Ir(EtCp)(chd) adsorbed on Ir(211) precovered with 7.7 CO per nm², 1.82 nm² cell, chd: 1,3-cyclohexadiene by rev-vdW-DF2 (remark: an adsorbate's ring lies on the surface, and has nearly left its metal) => net Bader charge on the adsorbate 0.26 e, work function change on adsorption -0.97 eV, highest harmonic wavenumber of the adsorbate 3157 cm-1